Calculated properties

IrRhSiZn (110) (F-43m, no. 216) (4.2 Å thick) was studied in HSE06 hybrid DFT (remark: doubtful), where its average DOS within approximately ±0.2 eV of the Fermi level equals 0.374 states/eV per atom.
A (100)-cut slab of AgAu6In2 (thickness: approx. 9 Å) was studied in DFT (PBEsol), where its average DOS within approximately ±0.2 eV of the Fermi level equals 0.350 states/eV per atom.